First-principles data

r2SCAN gives an ordered alloy with In on 1 of 16 Cu sites in Cu in Fm-3m (neutral Cu15In cell of symmetry Im-3m, in tension along [110], other stresses relaxed) an energy relative to the unstrained structure at 1% tensile strain of 0.5 meV per atom, an energy relative to the unstrained structure at 2.5% tensile strain of 2.7 meV per atom, an energy relative to the unstrained structure at 5% tensile strain of 8.8 meV per atom, an energy relative to the unstrained structure at 6.2% tensile strain of 12.5 meV per atom, an energy relative to the unstrained structure at 7.5% tensile strain of 16.1 meV per atom and an energy relative to the unstrained structure at 10% tensile strain of 22.4 meV per atom.